Computed values

When Sr₄In₃Sn (Pmm2) is calculated with DFT (r2SCAN), the electric field gradient (EFG) V_zz at tin nuclei is -11.3 ×10²¹ V/m² and the η of the EFG at Sn is 0.75.
We ran r²SCAN with HSE06 band edges on a Nb substitutional on Hf in Ag₃HfF₇ (Cm) (in the growth regime where the defect forms most readily) (remark: further charges may be stable) and found that its formation energy with the Fermi level at midgap is 0.12 eV.
When NbCrGe (P-62m) is calculated with DFT (r2SCAN), the Curie–Weiss θ is 436 K.
We ran r²SCAN with HSE06's shift on a-AsSbTe (atomic ratio As:Sb:Te = 16:50:34) (remark: a learned potential made the glass; this method failed a lab check: Tauc gap, between like materials) and found that its calculated Tauc-plot optical bandgap is 0.409 eV.
We ran DFT (r2SCAN) on BaSi7P10 (P1) and found that its one-dimensional r.m.s. amplitude of vibration of barium atoms at 0 K is 0.045 Å, its one-dimensional r.m.s. amplitude of vibration of silicon atoms at 0 K is 0.049 Å and its one-dimensional r.m.s. amplitude of vibration of phosphorus atoms at 0 K is 0.050 Å.
We ran DD-RSH-CAM on interstitial O in Ba₄Bi₂O (I4mm) (remark: further charges may be stable) and found that its (0/2-) level relative to the valence band maximum is 0.19 eV and its (0/2-) level's depth below the conduction band minimum is 0.93 eV.
When NbPdAuZn (P4mm) is calculated with DFT (r2SCAN), the electric field gradient (EFG) V_zz at niobium nuclei is -0.83 ×10²¹ V/m², the magnitude of C_Q(Nb) is 6.41 MHz and the highest ν_NQR(Nb) is 1.07 MHz.
When BaTeSe₃ (P2₁/c) is calculated with r²SCAN+rVV10, the elastic stiffness constant C15 is 0.9 GPa and the elastic stiffness constant C35 is -0.3 GPa.
When La₅GaGe₂ (I4/mcm) is calculated with DFT (r2SCAN), the energy above the convex hull is 38 meV per atom, the energy of cohesion is 4.50 eV/atom, the electronic DOS g(E_F) is 0.74 per eV per atom, the γ_band is 14.00 mJ/(mol K²) and the D_calc is 6.42 g/cm^3.
When holes in Ba₂SrBN₃ (P4/mmm) is calculated with HSE06 with spin–orbit coupling, the Seebeck coefficient α for a doping density of 1e+18/cm³ at 900 K is 791 μV K⁻¹, the Seebeck coefficient α for a doping density of 1e+19/cm³ at 900 K is 593 μV K⁻¹, the Seebeck coefficient α for a doping density of 1e+20/cm³ at 900 K is 395 μV K⁻¹ and the Seebeck coefficient α for a doping density of 1e+21/cm³ at 900 K is 205 μV K⁻¹.
When iridium-193 Mössbauer spectra of Ti₂Ni₂IrPdAl₂ (P4̄m2) is calculated with DFT (r2SCAN), the ΔE_Q(Ir) is -0.14 mm/s, the electric field gradient (EFG) V_zz at iridium nuclei is -0.90 ×10²¹ V/m² and the η of the EFG at Ir is 0.32.
We ran hybrid DFT (HSE06) on an O vacancy defect complexed with a H interstitial defect in rhombohedral LaAlO₃ (R3̄c) (remark: the atom fills the vacancy) and found that its pair binding energy for E_F at midgap (positive if bound) is 1.71 eV, its pair binding energy for E_F at the CBM (positive if bound) is 1.37 eV and its pair binding energy for neutral pair from neutral constituents (positive if bound) is 3.58 eV.
We ran HSE06 with spin–orbit coupling on holes in γ-MnP₄ and found that its max. power factor/τ (Seebeck magnitude ≥ 100 μV/K, T = 300 K) is 5.5 ×10¹⁰ W/(m K² s).
We ran hybrid DFT (HSE06) on a Be substitutional on Ga complexed with a Ga vacancy defect in zinc blende GaSb (F4̄3m) (remark: Be_Ga–v_Ga can rearrange into a lower defect) and found that its pair binding energy for (Be_Ga-Vac_Ga)′ formed from Be_Ga′ + Vac_Ga′ + h⁺ (positive if bound) is -0.08 eV.
We ran hybrid DFT (HSE06) on CaScRuO₆ (P3̄1c) and found that its calculated band gap is 0.93 eV.
We ran r²SCAN with spin–orbit coupling on n-type carriers in Sc₂Rh₅AlB₂ (P4/mbm) (remark: The undoped crystal's own electrons and holes change the coefficient by 10 μV/K or more up to 10²¹ per cm³ at 300 K, up to 10²¹ at 600 K and up to 10²¹ at 900 K, and the second set's often at heavier doping and lower temperature too. Those values, of which some even have their sign reversed, hang on the overlap, and on giving electrons and holes the same relaxation time. r2SCAN can close a real gap) and found that its Seebeck coefficient α for a doping density of 1e+18/cm³ at 900 K is 32 μV K⁻¹, its Seebeck coefficient α for a doping density of 1e+19/cm³ at 900 K is 32 μV K⁻¹ and its Seebeck coefficient α for a doping density of 1e+21/cm³ at 900 K is 18 μV K⁻¹.